Q: What does r²SCAN+rVV10 give for Ta2PdSe4S2 (space group C2/m)?
A: The average interband ε₂ between 800 and 2500 nm is 7.6.

Task: estimate the r2SCAN result for orthorhombic Sr2MgPuS5 (space group Cmc21).
Answer: Pu spin moment magnitude (with SOC) 3.81 Bohr magnetons and net spin moment μS from a spin-orbit calculation 3.86 μB per formula unit

Task: estimate the r²SCAN+U result for monoclinic MnPaTiO6 (space group C2/c).
Answer: average QTAIM charge of Mn 1.87 e, average QTAIM charge of Pa 2.95 e, average QTAIM charge of Ti 2.34 e and average QTAIM charge of O -1.19 e

Task: estimate the r2SCAN result for La3Ni2 (space group C2/m).
Answer: average QTAIM charge of La 0.86 e and average QTAIM charge of Ni -1.30 e

Task: estimate the r2SCAN result for orthorhombic TlBeMnS3 (space group Cmcm).
Answer: electric field gradient Vzz at Mn -1.11 ×10²¹ V/m², (Vxx − Vyy)/Vzz at the Mn site 0.62, abs(CQ) for Mn 8.83 MHz and highest-frequency Mn NQR line 2.49 MHz

Q: What does r2SCAN give for Sr2Zn2Ga (space group C2/c)?
A: The average volume per atom is 25.7 Å3/atom.

Task: estimate the r²SCAN+U result for triclinic Tl2CuCo3F12 (space group P1).
Answer: mh* along [101] 1.4 m0

Task: estimate the r2SCAN result for tetragonal BaAg2S2 (space group I4/mmm).
Answer: Ag 4d orbital occupancy per atom 9.9, band center ε_4d − E_VBM of occupied Ag states -3.48 eV, Ba 5p orbital occupancy per atom 6.0, band center ε_5p − E_VBM of occupied Ba states -12.96 eV, S 3p orbital occupancy per atom 5.2 and band center ε_3p − E_VBM of occupied S states -2.35 eV

Task: estimate the r2SCAN result for tetragonal Zr2MnPt3Si4 (space group P-4m2).
Answer: E_form -0.91 eV atom⁻¹

Task: estimate the r2SCAN result for tetragonal Ti5Nb2Pt (space group I4/mmm).
Answer: electronic DOS at the Fermi energy 1.26 per eV per atom

Q: What does r²SCAN shifted to the HSE06 gap + spin-orbit coupling give for rhombohedral NaAgPb2Br6 (space group R3)?
A: The refractive index at 589 nm (E ⊥ c) is 2.28 and the refractive index along the c axis at 589 nm is 2.24.

Task: estimate the r2SCAN result for hexagonal LaMgNi (space group P-62m).
Answer: electronic DOS at the Fermi energy 0.77 per eV per atom

Q: What does r2SCAN give for Sr2CdZnO2S2 (space group P3m1)?
A: The splitting of the top two valence bands is 0.00 eV.

Task: estimate the r²SCAN+U result for monoclinic Np2O2Br5 (space group C2/m).
Answer: (ρλ)_max (worst transport axis) 675 ×10⁻¹⁶ Ω m² and current spin polarization 100 %

Task: estimate the r²SCAN+rVV10 result for La8Bi5As (space group I-4).
Answer: (ρλ)_max (worst transport axis) 58.9 ×10⁻¹⁶ Ω m² and current spin polarization -5 %

Q: What does r²SCAN+rVV10 give for Ba2I3Br (space group C2/m)?
A: The hole effective mass along [100] is 2.7 m0, the hole effective mass along the b axis is 2.9 m0 and the effective hole mass along the ab-plane normal is 32 m0.

Q: What does r²SCAN+rVV10 give for monoclinic Rb2TiCl4F2 (space group C2/m)?
A: The average electron effective mass is 4.00 m0.

Task: estimate the r2SCAN result for monoclinic Zr2V4Al3N3 (space group C2/c).
Answer: average volume per atom 12.9 Å3/atom

Task: estimate the r2SCAN result for Y3Ni8Ag (space group R3m).
Answer: Y 4d orbital occupancy per atom 2.4, occupied Y 4d band center relative to the Fermi level -2.56 eV, Ni 3d orbital occupancy per atom 8.9, occupied Ni 3d band center relative to the Fermi level -1.77 eV, Ag 4d orbital occupancy per atom 9.8 and occupied Ag 4d band center relative to the Fermi level -5.08 eV

Task: estimate the r2SCAN result for Sr2Au4Ge3Bi (space group P-4m2).
Answer: reflectance at a wavelength of 450 nm 49 %, reflectance at a wavelength of 550 nm 47 %, reflectance at a wavelength of 633 nm 47 % and reflectance at a wavelength of 650 nm 48 %

Task: estimate the r²SCAN+rVV10 result for K2Ag2SnTe4 (space group Fmm2).
Answer: average electron effective mass 0.38 m0

Task: estimate the r²SCAN+rVV10 result for Cs4PdAs2S8 (space group P-1).
Answer: average volume per atom 30.9 Å3/atom

Task: estimate the r2SCAN result for Ca2Ag3In5 (space group Cmc21).
Answer: electronic DOS at the Fermi energy 0.36 per eV per atom

Q: What does HSE06 give for orthorhombic Bi2CuSnS5 (space group Cmc21)?
A: The theoretical band gap is 0.00 eV.